Simulation summary

## PtIr2Te6 (C2/m)
r²SCAN+rVV10 results
C_abs/V of a small sphere in water (400–700 nm): 11 μm²/μm³
C_abs/V of a small sphere in water (700–1350 nm): 4.6 μm²/μm³

## CaPd6Ag5 (Immm)
DFT (r2SCAN) results
C_abs/V of a small sphere in water (400–700 nm): 21 μm²/μm³
C_abs/V of a small sphere in water (700–1350 nm): 7.7 μm²/μm³

## PtBi3Te (P21/m)
r²SCAN+rVV10 results
C_abs/V of a small sphere in water (400–700 nm): 11 μm²/μm³
C_abs/V of a small sphere in water (700–1350 nm): 3.5 μm²/μm³

## Ni2Rh4Sn2B (I4/mmm)
DFT (r2SCAN) results
C_abs/V of a small sphere in water (400–700 nm): 17 μm²/μm³
C_abs/V of a small sphere in water (700–1350 nm): 3.3 μm²/μm³

## BaSrPtAu (P3m1)
DFT (r2SCAN) results
C_abs/V of a small sphere in water (400–700 nm): 25 μm²/μm³
C_abs/V of a small sphere in water (700–1350 nm): 9.4 μm²/μm³

## BaCu2 (I41/amd)
DFT (r2SCAN) results
C_abs/V of a small sphere in water (400–700 nm): 27 μm²/μm³
C_abs/V of a small sphere in water (700–1350 nm): 5.6 μm²/μm³

## Ca3RhIn2 (C2/c)
DFT (r2SCAN) results
C_abs/V of a small sphere in water (400–700 nm): 23 μm²/μm³
C_abs/V of a small sphere in water (700–1350 nm): 6.9 μm²/μm³

## MgHf5Pd6 (Immm)
DFT (r2SCAN) results
C_abs/V of a small sphere in water (400–700 nm): 26 μm²/μm³
C_abs/V of a small sphere in water (700–1350 nm): 6.1 μm²/μm³

## ZrNiSb (Pnma)
DFT (r2SCAN) results
C_abs/V of a small sphere in water (400–700 nm): 14 μm²/μm³
C_abs/V of a small sphere in water (700–1350 nm): 5.5 μm²/μm³

## V2Rh9Al (P4/mmm)
DFT (r2SCAN) results
C_abs/V of a small sphere in water (400–700 nm): 6.5 μm²/μm³
C_abs/V of a small sphere in water (700–1350 nm): 2.1 μm²/μm³

## YNi4Au3O12 (Im-3)
r²SCAN+U results
C_abs/V of a small sphere in water (400–700 nm): 10 μm²/μm³
C_abs/V of a small sphere in water (700–1350 nm): 17 μm²/μm³

## Sr2NiPd3Sn4 (P-4m2)
DFT (r2SCAN) results
C_abs/V of a small sphere in water (400–700 nm): 35 μm²/μm³
C_abs/V of a small sphere in water (700–1350 nm): 4.9 μm²/μm³

## NiAu2Zn5 (I4/mmm)
DFT (r2SCAN) results
C_abs/V of a small sphere in water (400–700 nm): 16 μm²/μm³
C_abs/V of a small sphere in water (700–1350 nm): 3.5 μm²/μm³

## Y2Pd3PtIn2 (P3m1)
DFT (r2SCAN) results
C_abs/V of a small sphere in water (400–700 nm): 26 μm²/μm³
C_abs/V of a small sphere in water (700–1350 nm): 5.5 μm²/μm³

## ScRhPtCu (Pmmm)
DFT (r2SCAN) results
C_abs/V of a small sphere in water (400–700 nm): 10 μm²/μm³
C_abs/V of a small sphere in water (700–1350 nm): 4.4 μm²/μm³

## CuAuIn2 (Amm2)
DFT (r2SCAN) results
C_abs/V of a small sphere in water (400–700 nm): 11 μm²/μm³
C_abs/V of a small sphere in water (700–1350 nm): 2.2 μm²/μm³

## Th2Fe17 (R-3m)
DFT (r2SCAN) results
C_abs/V of a small sphere in water (400–700 nm): 13 μm²/μm³
C_abs/V of a small sphere in water (700–1350 nm): 4.9 μm²/μm³

## MgNiRhAl (F-43m)
DFT (r2SCAN) results
C_abs/V of a small sphere in water (400–700 nm): 23 μm²/μm³
C_abs/V of a small sphere in water (700–1350 nm): 6.6 μm²/μm³

## Zr4AlSn (I422)
DFT (r2SCAN) results
C_abs/V of a small sphere in water (400–700 nm): 17 μm²/μm³
C_abs/V of a small sphere in water (700–1350 nm): 5.9 μm²/μm³

## YCuAsO (P4/nmm)
DFT (r2SCAN) results
C_abs/V of a small sphere in water (400–700 nm): 5.9 μm²/μm³
C_abs/V of a small sphere in water (700–1350 nm): 22 μm²/μm³

## Zr3Ru3SiP2 (P-62m)
DFT (r2SCAN) results
C_abs/V of a small sphere in water (400–700 nm): 10 μm²/μm³
C_abs/V of a small sphere in water (700–1350 nm): 4.0 μm²/μm³

## Y6Ir2Ge (Immm)
DFT (r2SCAN) results
C_abs/V of a small sphere in water (400–700 nm): 16 μm²/μm³
C_abs/V of a small sphere in water (700–1350 nm): 5.4 μm²/μm³

## Sc4Ir3Pt (R-3m)
DFT (r2SCAN) results
C_abs/V of a small sphere in water (400–700 nm): 24 μm²/μm³
C_abs/V of a small sphere in water (700–1350 nm): 5.2 μm²/μm³

## Rb3Cd4F12 (Im-3m)
DFT (r2SCAN) results
C_abs/V of a small sphere in water (400–700 nm): 0.67 μm²/μm³
C_abs/V of a small sphere in water (700–1350 nm): 5.8 μm²/μm³

## SrMgRh2Ge2 (P4mm)
DFT (r2SCAN) results
C_abs/V of a small sphere in water (400–700 nm): 19 μm²/μm³
C_abs/V of a small sphere in water (700–1350 nm): 6.5 μm²/μm³

## VZn (Cmme)
DFT (r2SCAN) results
C_abs/V of a small sphere in water (400–700 nm): 9.1 μm²/μm³
C_abs/V of a small sphere in water (700–1350 nm): 4.8 μm²/μm³

## Li6Sb2S7 (C2/m)
DFT (r2SCAN) results
C_abs/V of a small sphere in water (400–700 nm): 7.8 μm²/μm³
C_abs/V of a small sphere in water (700–1350 nm): 7.8 μm²/μm³

## HfNiRhCu (Pmmm)
DFT (r2SCAN) results
C_abs/V of a small sphere in water (400–700 nm): 8.4 μm²/μm³
C_abs/V of a small sphere in water (700–1350 nm): 1.7 μm²/μm³

## CrGa4 (Im-3m)
DFT (r2SCAN) results
C_abs/V of a small sphere in water (400–700 nm): 7.1 μm²/μm³
C_abs/V of a small sphere in water (700–1350 nm): 2.8 μm²/μm³

## Hf3InC2 (P63/mmc)
DFT (r2SCAN) results
C_abs/V of a small sphere in water (400–700 nm): 15 μm²/μm³
C_abs/V of a small sphere in water (700–1350 nm): 6.5 μm²/μm³

## HfTaB4 (Immm)
DFT (r2SCAN) results
C_abs/V of a small sphere in water (400–700 nm): 20 μm²/μm³
C_abs/V of a small sphere in water (700–1350 nm): 4.3 μm²/μm³

## Y2MgRh4Ga3 (P-4m2)
DFT (r2SCAN) results
C_abs/V of a small sphere in water (400–700 nm): 17 μm²/μm³
C_abs/V of a small sphere in water (700–1350 nm): 5.1 μm²/μm³